Computed values

We ran r2SCAN+rVV10 on Tl3Zn2Cl2F5 (#139) and found that its principal component of the electric field gradient at the zinc site is -3.20 ×10²¹ V/m², its EFG asymmetry parameter η at the Zn site is 0.00, its magnitude of e²qQ/h at the Zn site is 9.43 MHz, its highest NQR transition frequency for Zn is 2.83 MHz, its principal component of the electric field gradient at the chlorine site is 7.54 ×10²¹ V/m² and its EFG asymmetry parameter η at the Cl site is 0.00.